[DFT-HSE06] ordered Al0.5Ga1.5CO [Fmm2]: mass density = 5.101 g/cm³, mean nearest-neighbour (NN) spacing = 1.918 Å, lattice parameter a = 6.648 Å, b-axis lattice constant = 6.664 Å, lattice constant c = 8.586 Å, average distance between Al and its 4 nearest neighbours = 1.916 Å